Computed values

La11Y5O24 (#5), (0 0 1) face, top layer LaO2, then LaYO2, LaO2, LaO2, Y2O2, LaO2, LaO2 and La2O, from the bulk band edges
functional: hybrid DFT (HSE06)
ionization potential (IP): 4.9 eV

ordered AlSb0.5P0.5 (#122), (1 0 1) face, top layer a half layer of Sb, then Al, from the bulk band edges
functional: r2SCAN+rVV10
ionization potential (IP): 5.3 eV

MgCd4O5 (I-4), (210) surface, ending in O over MgCd4O3, from the bulk band edges
functional: DFT (r2SCAN)
ionization potential (IP): 6.0 eV

BiOSe (#139), (1 0 1) face, top layer Bi, then O, from the bulk band edges
functional: hybrid DFT (HSE06)
ionization potential (IP): 4.4 eV

high-temperature clinoenstatite (MgSiO3) (C2/c), (110) surface, ending in O over Mg, from the bulk band edges
functional: DFT (r2SCAN)
ionization potential (IP): 7.9 eV

RbCd(CO3)F (#187), (10-10) face, top layer CdF, then O, from the bulk band edges
functional: DFT (r2SCAN)
ionization potential (IP): 6.5 eV

ordered Mg0.2Hg0.8S (#119), (0 0 1) face, top layer a half layer of Hg, then S, Hg, S, Hg, S and Hg, from the bulk band edges
functional: hybrid DFT (HSE06)
ionization potential (IP): 6.0 eV

B2CS (#122), (1 1 0) face, top layer B, then CS, from the bulk band edges
functional: DFT (r2SCAN)
ionization potential (IP): 5.3 eV